DFT-LDA run on hexagonal EuAgAs in No. 194, Sn on the As site (SnAs), 25% Sn (remark: doubtful) finished: density of states within about 0.4 eV of the Fermi energy = 0.918 states/eV per atom, spin polarization ratio near the Fermi energy = 84.81 %